Computed values

When Al replacing Zr next to La replacing Zr (Al_Zr–La_Zr) in ordered Hf0.5Zr0.5O2 [No. 7] (polar orthorhombic phase, Hf and Zr in alternate (001) planes, charge -1, spin 1/2, about C1 symmetry, nucleus: Zr with 7 O at 2.06 to 2.22 Å, 2.15 Å from the atom with the most spin) is calculated with HSE06 (remark: this charge is never the stable one; the isotropic part is numerically unsure by about 3 MHz; the isotropic part lacks core polarization), the smallest-magnitude principal value of the ⁹¹Zr hyperfine tensor is 6.55 MHz, the A(⁹¹Zr) principal value (middle in magnitude) is 6.71 MHz and the ⁹¹Zr principal hyperfine coupling constant of largest magnitude is 7.25 MHz.
We ran HSE06 on Si replacing Zr next to an O vacancy defect (Si_Zr–v_O) in m-zirconia (charge -1, spin 1/2, on the O site with 3 Zr at a mean 2.09 Å, about C1 symmetry, nucleus: Zr with 6 O at 2.03 to 2.20 Å, 3.45 Å from the atom with the most spin) (remark: the isotropic part is numerically unsure by about 3 MHz; the isotropic part lacks core polarization) and found that its smallest-magnitude principal value of the ⁹¹Zr hyperfine tensor is -6.97 MHz, its A(⁹¹Zr) principal value (middle in magnitude) is -9.33 MHz and its ⁹¹Zr principal hyperfine coupling constant of largest magnitude is -14.7 MHz.
We ran HSE06 on Zr replacing Hf (Zr_Hf) in hafnium oxide [No. 29] (charge -1, spin 1/2, about C1 symmetry, nucleus: Zr with 7 O at 2.10 to 2.29 Å, part of the defect and with the most spin) (remark: hardly checked against measurements for such a metal; much of the isotropic part may be the PAW potential's error; the isotropic part is numerically unsure by about 3 MHz; the electron may be partly the host's own; the orbital term is left out, and may be large; the isotropic part lacks core polarization) and found that its smallest-magnitude principal value of the ⁹¹Zr hyperfine tensor is 39.6 MHz, its A(⁹¹Zr) principal value (middle in magnitude) is 90.1 MHz and its ⁹¹Zr principal hyperfine coupling constant of largest magnitude is 103 MHz.